DFT results

## CH₃CNHCH₂ on Ir(111)
rev-vdW-DF2 results
sum of net atomic Bader charges over the adsorbate: 0.06 e
work function change upon adsorption at one adsorbate per 1.03 nm²: -1.36 eV
top harmonic vibrational frequency of the adsorbed species: 3356 1/cm

## HfCp2Cl2 adsorbed on amorphous Al2O3 with 7.2 OH per nm², coverage 0.90 per nm², intact
r2SCAN+rVV10 results
remark: one small patch, and a learned potential made the glass; the surface is metastable, as it has a lower form
adsorbate charge state from Bader charge analysis (net charge, electron gain negative): -0.02 e
adsorption-induced vacuum level shift: -0.20 eV

## CH2C(CH2)NC(CH2)N adsorbed on Ni-terminated δ-Ni2Si(100) (axes b < a < c)
rev-vdW-DF2 results
sum of net atomic Bader charges over the adsorbate: -1.53 e
work function change upon adsorption at one adsorbate per 1.05 nm²: -0.12 eV
top harmonic vibrational frequency of the adsorbed species: 3066 1/cm

## RhCl(PF3)2 adsorbed on Rh(111) precovered with 6.4 Cl per nm², 1.57 nm² cell
rev-vdW-DF2 results
sum of net atomic Bader charges over the adsorbate: -0.09 e
change in work function due to adsorption: 0.27 eV
top harmonic vibrational frequency of the adsorbed species: 854 1/cm

## EtSH adsorbed on amorphous SiO2 with 4.1 OH per nm², coverage 0.69 per nm², intact
r2SCAN+rVV10 results
remark: one small patch, and a learned potential made the glass; the surface is metastable, as it has a lower form
adsorbate charge state from Bader charge analysis (net charge, electron gain negative): 0.07 e
adsorption-induced vacuum level shift: 0.14 eV

## SiHCl₃(ads) on Si-terminated t-MoSi₂(112) (O precoverage = 12.1 nm⁻²), 1.24 nm² of surface per periodic cell
rev-vdW-DF2 results
remark: the surface itself rearranges; the layer has a lower arrangement that the search missed; may include a further rebuilding of the surface
sum of net atomic Bader charges over the adsorbate: 0.07 e
change in work function due to adsorption: -0.53 eV
top harmonic vibrational frequency of the adsorbed species: 2262 1/cm

## BCl₃ adsorbed on chlorinated m-HfO₂(1̄11) (2.3 nm⁻² terminal Cl, 6.9 nm⁻² bridging Cl), molecularly adsorbed at 0.76 per nm²
r2SCAN+rVV10 results
adsorbate charge state from Bader charge analysis (net charge, electron gain negative): 0.00 e
adsorption-induced vacuum level shift: -0.02 eV

## Mo(CH₂CHCHCH) on Mo(110)
rev-vdW-DF2 results
sum of net atomic Bader charges over the adsorbate: -1.49 e
work function change upon adsorption at one adsorbate per 1.12 nm²: -0.73 eV
top harmonic vibrational frequency of the adsorbed species: 2949 1/cm